Computed values

| Crystal | Case | Theory | Remark | Initial-state O 1s core-level binding energy shift relative to the O average in the defect-free film [eV] | O 1s BE shift (initial state only, same atom, defective minus pristine) [eV] |
|---|---|---|---|---|---|
| a-InZnO (In:Zn = 5:1) | O atom (bonded to 3 In; 3.96 Å from the defect) at an O vacancy (charge +2; the missing O was bonded to 2 In and 1 Zn; nearest metals In at 1.9 Å, Zn at 2.0 Å, In at 2.2 Å, In at 3.0 Å and In at 3.2 Å) | DFT (r2SCAN) | not checked against measurements; a learned potential made the glass; the structure isn't a minimum in HSE06; without the cell's charged background, about 0.2 eV higher per unit of positive charge; with the core hole its sign may differ | -0.17 | -0.09 |